Computed values

Within HSE, the point defect Ag_Pd⁰ (site 2 of 4) in NbPd₉Ag₂ (P4/mmm) (24-atom supercell, referenced to the pure elements) (remark: doubtful: it includes the strain energy of another functional's geometry) is found to have a formation enthalpy of -0.15 eV.
Within GGA-PBEsol, the point defect v_N⁰ (site 2 of 5) in ordered Ga₀.₂Al₀.₈N (Cm) (50-atom supercell, referenced to the pure elements) is found to have a formation enthalpy of 4.68 eV.
A neutral Se vacancy (site 9 of 9) in Ta2Sn3SSe9 (P1) (30-atom cell, from the pure elements) was studied in r2SCAN+D3(BJ), where its formation enthalpy equals 1.59 eV.
A neutral Y vacancy in YMo2Si2C (P4/mmm) (48-atom cell, from the pure elements) was studied in HSE (remark: doubtful: it includes the strain energy of another functional's geometry), where its formation enthalpy equals 4.82 eV.
Within r2SCAN+D3(BJ), the point defect v_Cl⁰ (site 3 of 3) in C₃Se₂Cl₄ (P2₁/m) (36-atom supercell, referenced to the pure elements) is found to have a formation enthalpy of 2.77 eV.
The point defect v_Ti⁰ in MgTiPt₆ (P4/mmm) (32-atom supercell, referenced to the pure elements) was studied in SevenNet-l3i5 (machine-learned potential), where its formation enthalpy equals 4.13 eV.
A neutral Sb vacancy in GaGeSb (P-3m1) (24-atom cell, from the pure elements) was studied in rVV10 (remark: doubtful: it includes the strain energy of another functional's geometry), where its formation enthalpy equals 1.35 eV.
A neutral Mo vacancy (next to 2 S and 4 Se) in Mo3VS6Se2 (Cm) (24-atom cell, from the pure elements) was studied in HSE06+D3(BJ) (remark: doubtful: it includes the strain energy of another functional's geometry), where its formation enthalpy equals 6.26 eV.
A neutral Ir vacancy in Ca4Ir (Pm-3m) (40-atom cell, Ca-rich) was studied in r2SCAN+SOC (remark: doubtful), where its formation enthalpy equals -0.41 eV.
Within LDA, a neutral Te-on-Cd antisite (next to 1 Se and 3 Te) in MgCd3SeTe3 (P3m1) (32-atom cell, from the pure elements) is found to have a formation enthalpy of 2.32 eV.
Within GGA-PBEsol, the point defect v_Zr⁰ in ZrBi (P2₁3) (32-atom supercell, Zr-rich conditions) is found to have a formation enthalpy of 2.09 eV.
The point defect Gaᵢ⁰ in In₃GaAl₄N₈ (P3m1) (48-atom supercell, referenced to the pure elements) was studied in r²SCAN, where its formation enthalpy equals 5.50 eV.
The point defect v_Cu⁰ in MgPd₉Cu₂ (P4/mmm) (48-atom supercell, referenced to the pure elements) was studied in GGA-PBEsol, where its formation enthalpy equals 1.61 eV.
Within HSE, the point defect v_N⁰ (site 1 of 3) in Ti₇CN₆ (C2/m) (42-atom supercell, referenced to the pure elements) (remark: doubtful: it includes the strain energy of another functional's geometry) is found to have a formation enthalpy of 2.66 eV.
The point defect La_Co⁰ in LaCoGa₆ (P4/mmm) (32-atom supercell, referenced to the pure elements) was studied in HSE (remark: doubtful: it includes the strain energy of another functional's geometry), where its formation enthalpy equals 3.43 eV.
A neutral Br interstitial in RuBr3 (P63/mcm) (24-atom cell, Ru-rich) was studied in rVV10, where its formation enthalpy equals 2.22 eV.
The point defect Caᵢ⁰ in Ca₂Ag (Pnma) (24-atom supercell, Ca-rich conditions) was studied in HSE (remark: doubtful: it includes the strain energy of another functional's geometry), where its formation enthalpy equals 1.82 eV.
Within r²SCAN, the point defect In_Sn⁰ in Rh₆In₃B₂Sn₂ (P6̄2m) (26-atom supercell, referenced to the pure elements) is found to have a formation enthalpy of 0.22 eV.
Within GGA-PBEsol, the point defect v_Nb⁰ (next to 12 Nb and 2 W) in Nb₅W (Cmmm) (24-atom supercell, Nb-rich conditions) is found to have a formation enthalpy of 3.52 eV.
The point defect v_Te⁰ in NaAuPbTe₂ (P1̄) (30-atom supercell, referenced to the pure elements) was studied in r2SCAN+SOC (remark: doubtful: it includes the strain energy of another functional's geometry), where its formation enthalpy equals 1.72 eV.
A neutral Hf vacancy in HfNbZn2 (P4/mmm) (32-atom cell, from the pure elements) was studied in r2SCAN+D3(BJ)-ATM+SOC, where its formation enthalpy equals 2.85 eV.
The point defect Oᵢ⁰ in Sr₂Pd₆BSi (C2/m) (30-atom supercell, referenced to the pure elements) was studied in BEEF-vdW (remark: doubtful: it includes the strain energy of another functional's geometry), where its formation enthalpy equals -1.95 eV.
The point defect Ga_Zn⁰ in ZnGa₂O₄ (Imma) (28-atom supercell, referenced to the pure elements) was studied in HSE (remark: doubtful: it includes the strain energy of another functional's geometry), where its formation enthalpy equals 0.90 eV.
The point defect v_O⁰ (6-fold site) in Ba₃Y₂MoO₉ (P3̄m1) (30-atom supercell, referenced to the pure elements) was studied in r²SCAN (remark: doubtful), where its formation enthalpy equals 5.32 eV.
A neutral Si vacancy (site 1 of 3) in Zr2RhPt3Si4 (P-4m2) (40-atom cell, from the pure elements) was studied in r2SCAN+SOC (remark: doubtful: it includes the strain energy of another functional's geometry), where its formation enthalpy equals 1.81 eV.
The point defect Sb_Hf⁰ in HfSbSe₄ (C2/m) (36-atom supercell, referenced to the pure elements) was studied in HSE06+D3(BJ) (remark: doubtful: it includes the strain energy of another functional's geometry), where its formation enthalpy equals 4.14 eV.
The point defect v_Al⁰ in L10 TiAl (32-atom supercell, Al-rich conditions) was studied in PET-MAD-S 1.6 (machine-learned potential), where its formation enthalpy equals 3.03 eV.
Within HSE06+D3(BJ), the point defect Ptᵢ⁰ in Pt₅PdSe₁₂ (C2/m) (36-atom supercell, referenced to the pure elements) (remark: doubtful: it includes the strain energy of another functional's geometry) is found to have a formation enthalpy of 1.70 eV.
The point defect Liᵢ⁰ in BaMg₂As₂ (I4/mmm) (45-atom supercell, referenced to the pure elements) was studied in PET-OMat-S (machine-learned potential), where its formation enthalpy equals 0.73 eV.
Within optB86b-vdW, the point defect Ge_In⁰ in InNiGe (F4̄3m) (24-atom supercell, referenced to the pure elements) (remark: doubtful: it includes the strain energy of another functional's geometry) is found to have a formation enthalpy of -0.26 eV.
The point defect Bᵢ⁰ in Cu₆InO₈Cl (Fm3̄m) (32-atom supercell, referenced to the pure elements) was studied in HSE (remark: doubtful: it includes the strain energy of another functional's geometry), where its formation enthalpy equals -3.73 eV.
Within MACE-MPA-0 (machine-learned potential), the point defect v_La⁰ in LaCoAs₂ (P4/nmm) (32-atom supercell, referenced to the pure elements) is found to have a formation enthalpy of 3.94 eV.